DFT results

Hf3ZrSb2As2 (P-3m1), +3% biaxial strain in the (10-10) plane by r2SCAN-L (remark: doubtful: the average over energy may be far from the value at the Fermi level itself, and can even change the other way) → D(E) averaged from about 0.4 eV below to about 0.4 eV above EF 0.312 states/eV per atom
AgNi4Se8 (F-43m), +2.4% uniaxial strain parallel to [111] by DFT-HSE06 → D(E) averaged from about 0.4 eV below to about 0.4 eV above EF 0.418 states/eV per atom, strain-induced change in total energy 2.702 meV/atom, σ (uniaxial, tension positive) 1.809 GPa
Nb4S6TeSe (Pm) by DFT (LDA) → D(E) averaged from about 0.4 eV below to about 0.4 eV above EF 0.714 states/eV per atom
Ni2MgO4 (I41/a), spin-restricted by DFT (LDA) → D(E) averaged from about 0.4 eV below to about 0.4 eV above EF 0.956 states/eV per atom
MoNb4Si3 (I4/mcm) by mBEEF → D(E) averaged from about 0.4 eV below to about 0.4 eV above EF 0.568 states/eV per atom
SnCo2Hf (P42/mmc), FM by DFT-PBEsol → D(E) averaged from about 0.4 eV below to about 0.4 eV above EF 0.781 states/eV per atom, spin polarization ratio near the Fermi energy -15.01 %, largest local spin magnetic moment μ_spin 0.635 μ_B
HfCr2AlC2 (P63/mmc) by r2SCAN+rVV10 → D(E) averaged from about 0.4 eV below to about 0.4 eV above EF 0.415 states/eV per atom, spin polarization ratio near the Fermi energy 44.23 %, largest local spin magnetic moment μ_spin 1.959 μ_B
Ti12Cu3Ni (I4/mmm) by DFT-r2SCAN → D(E) averaged from about 0.4 eV below to about 0.4 eV above EF 1.022 states/eV per atom
Pt4ZrS7Se3 (P3m1), ε_biax = +1.6% in the (0001) plane by MS-B86bl → D(E) averaged from about 0.4 eV below to about 0.4 eV above EF 0.098 states/eV per atom
W3ReS7Te (P3m1) by rVV10 (remark: doubtful) → D(E) averaged from about 0.4 eV below to about 0.4 eV above EF 0.343 states/eV per atom, spin polarization ratio near the Fermi energy 10.84 %, largest local spin magnetic moment μ_spin 0.370 μ_B
GaAlNi3Ta (Pmmm) by SG4 → D(E) averaged from about 0.4 eV below to about 0.4 eV above EF 0.676 states/eV per atom
MgAgCd2Te4 (Ama2), on the lattice of MgAgZn2Te4 by SOGGA → D(E) averaged from about 0.4 eV below to about 0.4 eV above EF 0.390 states/eV per atom
ZnIr2Fe (R-3m), parallel spin configuration by DFT-HSE06 → D(E) averaged from about 0.4 eV below to about 0.4 eV above EF 0.406 states/eV per atom, spin polarization ratio near the Fermi energy -36.71 %, largest local spin magnetic moment μ_spin 3.425 μ_B
AgSi2Sb2As (Cc), lattice fixed to that of AgSi2Bi2As by DFT-PBEsol → D(E) averaged from about 0.4 eV below to about 0.4 eV above EF 0.205 states/eV per atom
AlTi3C2 MAX phase by DFT-r2SCAN → D(E) averaged from about 0.4 eV below to about 0.4 eV above EF 0.298 states/eV per atom
Ti3Zr5Ni8 (I4/mmm), [100], [001] shear strain component = +1.5% by DFT-PBEsol → D(E) averaged from about 0.4 eV below to about 0.4 eV above EF 1.137 states/eV per atom, strain-induced change in total energy 0.347 meV/atom, shear stress component 0.497 GPa
SnCu2Te3 (Cm), Imm2 configuration by DFT-r2SCAN → D(E) averaged from about 0.4 eV below to about 0.4 eV above EF 0.169 states/eV per atom
MoNb11 (Immm), lattice fixed to that of V11Mo by DFT-PBEsol → D(E) averaged from about 0.4 eV below to about 0.4 eV above EF 0.834 states/eV per atom
Mo3ZrSe2Te6 (P3m1) by vdW-DF-cx → D(E) averaged from about 0.4 eV below to about 0.4 eV above EF 0.282 states/eV per atom
Fe3Si4 (C2/m), AFM, alternating (010) planes by BEEF-vdW → D(E) averaged from about 0.4 eV below to about 0.4 eV above EF 0.853 states/eV per atom, largest local spin magnetic moment μ_spin 1.246 μ_B, energy difference E − E(FM start) 28.83 meV per Fe atom
Al7Cu6Pt (P2/m) by MS-B86bl → D(E) averaged from about 0.4 eV below to about 0.4 eV above EF 0.258 states/eV per atom
Pd9Fe7 (I4/mmm) by DFT-r2SCAN (remark: not the ground state) → D(E) averaged from about 0.4 eV below to about 0.4 eV above EF 0.944 states/eV per atom, spin polarization ratio near the Fermi energy -17.72 %, largest local spin magnetic moment μ_spin 3.428 μ_B
Pd12V2TiZr (I4/mmm) by DFT-PBEsol → D(E) averaged from about 0.4 eV below to about 0.4 eV above EF 0.697 states/eV per atom, largest local spin magnetic moment μ_spin 1.394 μ_B
Ta2VSnSe8 (P3m1), -2% uniaxial strain along [11-20] by rev-vdW-DF2 → D(E) averaged from about 0.4 eV below to about 0.4 eV above EF 0.522 states/eV per atom, spin polarization ratio near the Fermi energy 25.12 %, largest local spin magnetic moment μ_spin 1.208 μ_B, strain-induced change in total energy 3.306 meV/atom, σ (uniaxial, tension positive) -2.208 GPa